Computed values

With DFT-HSE06, we obtain for the Sc-N pair (Sc_Al–N_i) in wurtzite aluminum nitride (charge +2, spin 1/2, about Cs symmetry, nucleus: N with 4 Al at 1.84 to 1.91 Å, 3.02 Å from the atom with the most spin, mean of 2 alike) a ¹⁴N principal hyperfine coupling constant (smallest in magnitude) of 1.22 MHz, an intermediate-magnitude principal value of the ¹⁴N hyperfine tensor of 1.24 MHz, a ¹⁴N hyperfine A-tensor eigenvalue with the largest absolute value of 4.13 MHz and a core contribution to A_iso(¹⁴N) of -0.82 MHz.
With DFT-HSE06, we obtain for the Si-Si pair (Si_B–Si_B) in hexagonal boron nitride (at the measured lattice, charge +1, spin 1/2, about C1 symmetry, nucleus: N with 2 B at 1.43 to 1.44 Å and 1 Si at 1.70 Å, 1.7 Å from the atom with the most spin) a ¹⁴N principal hyperfine coupling constant (smallest in magnitude) of 15.6 MHz, an intermediate-magnitude principal value of the ¹⁴N hyperfine tensor of 15.9 MHz, a ¹⁴N hyperfine A-tensor eigenvalue with the largest absolute value of 25.2 MHz and a core contribution to A_iso(¹⁴N) of -2.59 MHz.
Calculations on the Fe-Li pair (Fe_Ga–Li_Ga) in wurtzite gallium nitride [P6_3mc, no. 186] (charge -1, spin 3, about Cs symmetry, nucleus: N with 1 Fe at 1.88 Å, 2 Ga at 1.90 Å and 1 Li at 2.00 Å, 1.88 Å from the atom with the most spin) with DFT-HSE06 (remark: a state with opposed spins is lower; not HSE06's ground state) yield a ¹⁴N principal hyperfine coupling constant (smallest in magnitude) of 3.17 MHz, an intermediate-magnitude principal value of the ¹⁴N hyperfine tensor of 4.97 MHz, a ¹⁴N hyperfine A-tensor eigenvalue with the largest absolute value of 6.08 MHz and a core contribution to A_iso(¹⁴N) of -2.21 MHz.